Simulation summary

Q: What does PBEsol with a finer k-mesh on r²SCAN+rVV10 geometries give for a short-circuited capacitor of tetragonal P4mm BaTiO₃(001) with VN(001) electrodes (film of 16 cation layers with TiO₂ bottom and BaO top terminations, rocksalt VN electrodes matched to the film in-plane lattice, sharp interfaces, monodomain) (remark: not checked against measurements)?
A: The excess energy of the P↑ state over the P↓ state is -0.05 J/m2.

Task: estimate the PBEsol on r²SCAN+rVV10 geometries result for the Mo(110)/w-Al₀.₆₇Sc₀.₃₃N(0001)/Mo(110) capacitor in short circuit (8 cation planes thick, ordered alloy with zigzag chains of the rarer cation, bcc Mo strained to fit the film, abrupt single-domain model, with Sc in place of all the outermost cations at its top interface) (remark: not checked against measurements).
Answer: excess energy of the P↑ state over the P↓ state 0.28 J/m2

Q: What does r²SCAN+rVV10 give for a short-circuited TiN(111)/ZrO₂(001)/TiN(111) capacitor with a polar Pca2_1 film and Ti-terminated electrodes (8 cation planes thick, rock-salt TiN strained to fit the film, abrupt single-domain model, polarization counted from cubic fluorite, with 1/2 O added for each outermost cation at its top interface) (remark: not checked against measurements)?
A: The excess energy of the P↑ state over the P↓ state is -0.05 J/m2 and the top-electrode voltage that equalises the energies of the two polarisation states (to first order) is 0.06 V.

Task: estimate the r²SCAN+rVV10 result for an MFM capacitor at 0 V (ferroelectric: Pca21 Hf₀.₅Zr₀.₅O₂ (111), both electrodes: Pt (111)) (6 cation planes thick, ordered alloy, fcc Pt strained to fit the film, abrupt single-domain model, polarization counted from cubic fluorite, with W in place of all the outermost cations and 1 O added for each outermost cation at its top interface) (remark: not checked against measurements; an electrode reconstructed).
Answer: excess energy of the P↑ state over the P↓ state 0.28 J/m2 and top-electrode voltage that equalises the energies of the two polarisation states (to first order) -0.52 V

Task: estimate the PBEsol with a finer k-mesh on r²SCAN+rVV10 geometries result for a shorted capacitor of polar (Pca21) Hf0.5Zr0.5O2 (001) between Mo(110) electrodes (8 cation planes thick, ordered alloy, bcc Mo strained to fit the film, single domain, polarization counted from cubic fluorite, with In in place of all the outermost cations and 1/2 O removed for each outermost cation at its top interface) (remark: not checked against measurements; an interface reacted).
Answer: excess energy of the P↑ state over the P↓ state -1.18 J/m2